1. [Ru(NH₃)(H₂O)₅]3+ = [Ru(NH₃)(OH)(H₂O)₄]2+ + H+ (aqueous): PBE0-D3(BJ)/SMD//B3LYP-D4 with 12 explicit outer waters (remark: the same calculation in ωB97M-V/SMD missed its lab check; the method's mean absolute error on like measurements is 2.2 log units) pKa at 25 °C 2.4